| crystal | symmetry | system | theory | result |
|---|---|---|---|---|
| Cd8Se3Te5 | P3m1, #156 | - | MGGAC | computed min. direct gap 1.465 eV |
| MgSnPbTe3 | Imm2, #44 | - | r2SCANh | computed min. direct gap 1.371 eV |
| Ba2CaSb2 | P-3m1 | on the lattice of Ba2SrSb2 | HSE12s | computed min. direct gap 0.810 eV |
| K2Li4BiSb | Pmm2, #25 | - | HISS | computed min. direct gap 1.337 eV; mh* (harmonic average over directions) 0.325 m_0; modulus of rigidity (Hill average) 11.24 GPa; Young's modulus (Voigt–Reuss–Hill average) 27.58 GPa; Voigt-Reuss-Hill Poisson ratio ν_VRH 0.227; longitudinal wave speed cL in a polycrystal 3.156 km/s |
| GeSiO4 | Cmmm, #65 | -2% biaxial strain parallel to (001) | HSE06 | computed min. direct gap 5.593 eV |
| yttrium oxytelluride (Y2O2Te) | I4/mmm, #139 | - | SCAN0 | computed min. direct gap 4.089 eV |
| CdZnSc4O8 | F-43m, #216 | - | CAM-B3LYP | computed min. direct gap 7.957 eV |
| PdSe2Br2Cl4 | P-1, #2 | pressurized to 4 GPa | r2SCAN+D3(BJ) | computed min. direct gap 1.787 eV |